When moissanite-6H (silicon carbide) (started as P63mc (form 2)) is calculated with PET-OMAD-S (machine-learned potential), the total energy with respect to the R3m structure is -0.42 meV per atom.